Computed values

Calculations on an O atom (neighbours Ga at 1.86 Å (which has 4 O), Ga at 2.10 Å (4 O), In at 2.16 Å (6 O), In at 2.23 Å (6 O); 2.35 Å from the defect) at interstitial H (charge -1; as H on metal; nearest metals Ga at 1.7 Å, Ga at 1.8 Å, Ga at 2.5 Å, In at 2.8 Å and Ga at 3.2 Å) in amorphous InGaZnO4 quenched at 270 K/ps with r²SCAN (remark: such values missed their lab check; a learned potential made the glass; usually not the lowest form at this charge; includes a lasting rearrangement of the glass) yield a ¹⁷O quadrupolar coupling constant C_Q of 1.70 MHz and an electric-field-gradient (EFG) asymmetry η of 0.79.